First-principles data

HSE06 on r2SCAN+rVV10 geometries predicts that WS2 6-layer stack, stacking order AbA CaC AbA CaC AbA BcB (bottom to top) (sites lettered from the bottom, anions in capitals) (remark: not checked against measurements) has a layer-projected weight of the valence band maximum (VBM) on layer 6 from the bottom of 6 %, a vacuum-aligned CBM at K (top-side vacuum reference) of -3.900 eV, a projected weight of the lowest-energy conduction band state on layer 1 from the bottom of 0.00 %, a projected weight of the lowest-energy conduction band state on layer 2 from the bottom of 50 %, a projected weight of the lowest-energy conduction band state on layer 3 from the bottom of 0.00 % and a projected weight of the lowest-energy conduction band state on layer 4 from the bottom of 50 %.